Computed values

formula & space group & system & method & result \\
\hline
chalcopyrite CdSiP$_{2}$ & - & +1.5% uniaxial strain along [100] & PET-OMAD-S (machine-learned potential) & lowest zone-centre optic mode frequency (negative when imaginary) 62.36 cm⁻¹ \\
dhcp Pd & P63/mmc & -0.8% uniaxial strain along [11-20] & MACE-MPA-0 (machine-learned potential) & lowest zone-centre optic mode frequency (negative when imaginary) 54.26 cm⁻¹ \\
Cd$_{3}$SSe$_{2}$ & No. 157 & - & PBEsol & lowest zone-centre optic mode frequency (negative when imaginary) 35.48 cm⁻¹; Tr(κ$_{L}$)/3 at 300 K 6.818 W/m·K; κ$_{lat}$ ⊥ c at 300 K 6.788 W/m·K; phonon thermal conductivity along the c-axis at 300 K 6.879 W/m·K; average κ$_{L}$ at 300 K (isotopically pure) 6.978 W/m·K \\
NaAg$_{3}$TiS$_{4}$ & No. 215 & - & PBEsol & lowest zone-centre optic mode frequency (negative when imaginary) 42.27 cm⁻¹; average high-frequency dielectric constant 5.679; directionally averaged long-wavelength refractive index 2.383; birefringence (n$_{e}$ − n$_{o}$) 0.000 \\